Computed values

According to transition-state theory on optB88-vdW//r²SCAN+rVV10 (no better than guessing on published processes), the initial uptake of tricarbonyl(2,3-dimethylbutadiene)ruthenium with no inhibitor on bare Ru(0001) relative to amorphous HfO₂ carrying F at 6.7 nm⁻² (at 10 Pa precursor) (remark: r2SCAN+rVV10 missed its lab check on sticking probabilities; first steps on ideal surfaces, not a film's selectivity; one patch of a glass that a learned potential made; the slab has a lower form; this approach missed its lab check on selectivity; uptake on Ru(0001) may be too high) has a base-10 logarithm of the ratio of the uptake rate on Ru(0001) to that on fluorinated HfO₂ at 150 °C of 7.2, a base-10 logarithm of the ratio of the uptake rate on Ru(0001) to that on fluorinated HfO₂ at 250 °C of 6.9 and a base-10 logarithm of the ratio of the uptake rate on Ru(0001) to that on fluorinated HfO₂ at 350 °C of 6.7.